SnSi3 (P3m1), (11-20) surface, 6.1 Å film, hydrogen-capped by PBE → nucleus-to-nucleus film thickness excluding hydrogen atoms 4.250 Å, minimum pair distance r_min (H atoms omitted) 2.370 Å
SiGe(11-20) surface (P-3m1), H-terminated 7.9 Å slab by PBE → nucleus-to-nucleus film thickness excluding hydrogen atoms 6.001 Å, minimum pair distance r_min (H atoms omitted) 2.364 Å
diamond-cubic Ge(001) surface (Fd-3m), H-terminated 7.1 Å slab by r2SCAN → nucleus-to-nucleus film thickness excluding hydrogen atoms 5.568 Å, minimum pair distance r_min (H atoms omitted) 2.433 Å
Sn2GeSi(11-20) surface (P3m1), H-terminated 4.2 Å slab by r2SCAN → nucleus-to-nucleus film thickness excluding hydrogen atoms 2.297 Å, minimum pair distance r_min (H atoms omitted) 2.389 Å